compound  symmetry  case  experiment  theory  result
Ca2PbBr6  C2/m  +1.2% biaxial strain in the (001) plane  -  evGW0@PBEsol  theoretical min. direct gap 5.075 eV
tetragonal BaCu$_2$S$_2$  I4$_1$/amd, No. 141  -3% biaxial strain in the (001) plane, other dimensions held  unstrained BaCu2S2 (α, Pnma): band gap = 2.3 eV  AM05  theoretical min. direct gap 1.408 eV
tetragonal MgAs$_2$  I4$_1$22, No. 98  at 4 GPa  -  DD-RSH-CAM  theoretical min. direct gap 1.472 eV
chalcopyrite MgGeSb$_2$  -  -  -  r²SCAN0  theoretical min. direct gap 1.680 eV
GeO2  Ibam  -  GeO2 (rutile, P42/mnm): optical gap = 5.35 eV (direct-allowed transition)  HSE  theoretical min. direct gap 5.390 eV
cubic Cs$_2$TlGaCl$_6$  Fm$\bar{3}$m, No. 225  -  -  rVV10  theoretical min. direct gap 2.665 eV
tetragonal ScGaAl$_2$N$_4$  P$\bar{4}$2m, No. 111  -  -  SCAN  theoretical min. direct gap 3.889 eV
monoclinic In$_4$BAs$_2$PSb$_2$  Cm, No. 8  -2.4% biaxial strain in the (001) plane, other dimensions held  -  HSE12s+SOC  theoretical min. direct gap 0.553 eV; strain energy 14.86 meV/atom; average in-plane stress (tensile positive) -3.933 GPa
Sn2Ge2STe3  R3m  +1.5% biaxial strain in the (0001) plane  -  HSE  theoretical min. direct gap 0.814 eV
tetragonal barium tungstate  -  -  -  evGW0@PBEsol  theoretical min. direct gap 7.553 eV
trigonal MgCdZnO$_3$  P3m1, No. 156  -1.5% biaxial strain in the (0001) plane  -  HSE  theoretical min. direct gap 1.839 eV
AlSbSiS  P3m1  -  -  LDA (VWN)  theoretical min. direct gap 0.699 eV
rhombohedral Pb$_2$MgSnTe$_4$  R3m, No. 160  -1% biaxial strain in the (11-20) plane  -  HSE  theoretical min. direct gap 0.896 eV; strain energy 1.598 meV/atom; average in-plane stress (tensile positive) -0.821 GPa
cubic Hf3N4  I-43d  -1.5% uniaxial strain along [110]  unstrained Hf3N4 (cubic (c-Hf3N4), I-43d): band gap = 1.8 eV  HISS  theoretical min. direct gap 2.404 eV; strain energy 2.685 meV/atom; uniaxial stress (tension positive) -5.574 GPa
trigonal PNO  P3$_2$, No. 145  -  -  HSE  theoretical min. direct gap 7.422 eV
GaNbO4  C2/m  -  -  DD-RSH-CAM  theoretical min. direct gap 6.829 eV